DFT results

optB88-vdW//r2SCAN+rVV10 gives the reaction RuCp2 → C10H9Ru* + H* (by C-H scission; RuCp2 = bis(cyclopentadienyl)ruthenium) at a full inhibitor layer of (dimethylamino)trimethylsilane (bound by SiMe3(NMe2) → SiC5H14N* + ½ H2; 1.9 per nm²) on bare ruthenium(0001) (simulation cell cross-section 1.57 nm²) (remark: not checked against measurements; the inhibitors move aside, over an unknown barrier) a reaction energy (from the separated reactants to the adsorbed products) of -0.75 eV.

optB88-vdW//rev-vdW-DF2 gives the reaction RhF2* + H* → RhF* + HF* on Rh(111) (remark: this method puts whole depositions too far uphill) a reaction energy (each species adsorbed separately) of 0.48 eV.

rev-vdW-DF2//r2SCAN+rVV10 predicts that the reaction O-H* + MoO2Cl2 → O-MoO2Cl* + HCl at a full inhibitor layer of (3-aminopropyl)triethoxysilane (bound by APTES + H* → SiC7H18NO2* + C2H6O; 1.4 per nm²) on amorphous SiO2 with 4.1 OH per nm² (1.45 nm² cell) (remark: not checked against measurements; one patch of a glass that a learned potential made; the separated products may be too high; the slab has a lower form) has a reaction energy (from the separated reactants to the separated products) of 0.07 eV.

rev-vdW-DF2//r2SCAN+rVV10 predicts that the reaction CHO2* + H* → H2 + CO2* at a full inhibitor layer of HCOOH (bound by HCOOH + NH2* → CHO2* + NH3; 4.3 per nm²) on non-crystalline Si₃N₄ with 4.3 surface NH₂ and 4.3 surface NH per square nanometer (simulation cell cross-section 1.16 nm²) (remark: r2SCAN+rVV10 missed its lab check on layers' densities and losses; its edge-sharing tetrahedra may be unusually reactive; one patch of a glass that a learned potential made; the gaseous product is hardly bound there; the slab has a lower form) has a reaction energy (to the adsorbed products) of 2.96 eV.

r2SCAN+rVV10 gives the reaction [C5H7O2]* + HfCl4 → Cl* + [C5H7O2]HfCl3* at a full inhibitor layer of acetylacetone (enol) (bound by Hacac → C5H7O2* + ½ H2; 2.7 per nm²) on bare W(110) (1.48 nm² cell) (remark: not checked against measurements) a reaction energy (from the separated reactants to the adsorbed products) of -0.07 eV.

rev-vdW-DF2//r2SCAN+rVV10 predicts that the reaction Mo(PhEt)2 → C16H19Mo* + H* (by C-H scission; Mo(PhEt)2 = bis(ethylbenzene)molybdenum) on bare molybdenum(110) (simulation cell cross-section 1.12 nm²) (remark: not checked against measurements; a structure isn't fully relaxed) has a reaction energy (from the separated reactants to the adsorbed products, with the surface annealed) of -4.47 eV.

HSE06-D3(BJ)//r2SCAN+rVV10 with a ωB97M-V cluster correction gives the etch step (*Si)2(*SiF)Si• + ClF3(g) → (*Si)2(*SiF)SiF + ClF2(g) (the dangling bond taking F from ClF3) on dimer-reconstructed Si(100)-(2×1) surface with each dimer atom capped by one F (1.18 nm^2 surface supercell) (remark: not checked against measurements; a structure isn't fully relaxed; other bonds change too) a reaction energy (from the separated reactants to the separated products) of -3.71 eV and a desorption energy of the gaseous product of 2.55 eV.

optB88-vdW//rev-vdW-DF2 predicts that the reaction Ir(hfac)(CO)* → Ir(hfac)* + CO* on Ir(211) (hfac: hexafluoroacetylacetonate) (remark: this method puts whole depositions too far uphill) has a reaction energy (each species adsorbed separately) of -0.36 eV.

rev-vdW-DF2 gives the splitting of Al(CH₃)₃Br* into Al(CH₃)₂Br* and CH₃* on the Al₃Ta(110) surface with aluminum as the outermost layer (remark: this method puts whole depositions too far uphill) a reaction energy (each species adsorbed separately) of -0.62 eV.

HSE06-D3(BJ)//r2SCAN+rVV10 predicts that the reaction GaCl3 → GaCl2* + Cl* on a-Al₂O₃ with a surface OH coverage of 7.2 per nm² (simulation cell cross-section 1.11 nm²) (remark: not checked against measurements; one patch of a glass that a learned potential made; other bonds change too; the slab has a lower form) has a reaction energy (from the separated reactants to the adsorbed products) of -1.92 eV.